According to r²SCAN+D3(BJ), ordered HfSe2.5S0.5 (Pm) has a ⟨d_NN⟩ (Hf site, 8-fold coordination) of 2.731 Å.
According to DFT (r2SCAN), HfTa4Fe (C2/m) has a ⟨d_NN⟩ (Hf site, 8-fold coordination) of 2.913 Å.